Computed values

| Compound | Symmetry | Method | Remark | Energy of mixing from HfZrTi2O8 and HfZrSi2O8 in the Imm2 structure [meV/atom] |
|---|---|---|---|---|
| HfZrTiSiO8 | Imm2 | MACE-MPA-0 (machine-learned potential) | doubtful: the cell and its end members may not have kept one structure | 2.095 |